Simulation summary

Q: What does rev-vdW-DF2//r²SCAN+rVV10 give for gaseous AlFBr2 (remark: only r2SCAN+rVV10 has a lab check's verdict)?
A: The dimer formation energy from two monomers per dimer, negative if bound is -1.73 eV.

Q: What does ωB97M-V//r²SCAN+rVV10 give for gaseous GaBr3 (remark: only r2SCAN+rVV10 has a lab check's verdict)?
A: The dimer formation energy from two monomers per dimer, negative if bound is -0.89 eV.

Task: estimate the ωB97M-V//r²SCAN+rVV10 result for gaseous InF2(CH3) (remark: only r2SCAN+rVV10 has a lab check's verdict).
Answer: dimer formation energy from two monomers per dimer, negative if bound -2.13 eV